Crystal, Space group, Theory, Remark, "E_mix (ref. Ba4Au3 and Ba4Cu3, both C2/m) [meV per atom]"
monoclinic Ba4CuAu2, "C2/m, monoclinic", HSE06 hybrid DFT, doubtful: the cell and its end members may not have kept one structure, -5.688